Calculated properties

Q: What does r²SCAN give for Li2Ca4PNSe2 in I4/mmm?
A: The electron effective mass m* is 0.32 m_0.

Q: What does PBEsol+U give for Be2ZnHgS4 in P-42m?
A: The electron effective mass m* is 0.20 m_0.

Task: estimate the OFR2 result for IrTaO4 in I41md.
Answer: electron effective mass m* 3.15 m_0

Q: What does mBJ give for Mg2Cd2SeS3 in Imm2 (remark: doubtful)?
A: The electron effective mass m* is 0.35 m_0.

Q: What does mTASK give for Sr3SiO in Imma?
A: The electron effective mass m* is 0.21 m_0.

Q: What does r²SCAN+rVV10 give for AgCuCdGeS4 in I-4?
A: The electron effective mass m* is 0.13 m_0.

Task: estimate the WC result for Cs6Au4BrCl in I4/mmm (remark: doubtful).
Answer: electron effective mass m* 0.33 m_0

Task: estimate the r²SCAN+D3(BJ)-ATM result for La2AlSbTe6 in Cm.
Answer: electron effective mass m* 0.28 m_0

Q: What does r²SCAN give for MgCu2SnTe4 in I-42m (remark: doubtful)?
A: The electron effective mass m* is 0.08 m_0.

Q: What does HSE give for Na2YScSe2S2 in P2/m (remark: doubtful)?
A: The electron effective mass m* is 0.58 m_0.

Q: What does HISS give for La4S4TeSe in C2/m?
A: The electron effective mass m* is 0.56 m_0.

Q: What does GGA-PBEsol give for Rb4K4SeS3 in Pm?
A: The electron effective mass m* is 0.29 m_0.

Task: estimate the HSE result for CdMg3Se2STe in Cm.
Answer: electron effective mass m* 0.21 m_0

Q: What does r²SCAN give for AgTlGeCl6 in P312?
A: The electron effective mass m* is 1.18 m_0.

Q: What does WC give for SrInP in P3m1?
A: The electron effective mass m* is 0.25 m_0.

Task: estimate the WC result for LuInSe2 in R-3m.
Answer: electron effective mass m* 0.54 m_0

Task: estimate the r²SCAN result for Ga2Al4P3As3 in Pmm2 (remark: doubtful).
Answer: electron effective mass m* 0.34 m_0

Task: estimate the rMS-RPBEl result for In3Al3P2As4 in P3m1.
Answer: electron effective mass m* 0.07 m_0

Task: estimate the GGA-PBEsol result for Sc2Se2Te in Immm.
Answer: electron effective mass m* 0.41 m_0

Q: What does OFR2 give for KAlS2 in I-4m2?
A: The electron effective mass m* is 0.42 m_0.

Task: estimate the GGA-PBEsol result for Mg4ZnO5 in I4/m.
Answer: electron effective mass m* 0.32 m_0

Q: What does MS0 give for Al4SnO8 in C2/m?
A: The electron effective mass m* is 0.42 m_0.

Q: What does r²SCAN give for CsYBiH in P3m1 (remark: doubtful)?
A: The electron effective mass m* is 2.62 m_0.

Task: estimate the optB88-vdW result for Lu2IClBr4 in P1 (remark: doubtful).
Answer: electron effective mass m* 0.94 m_0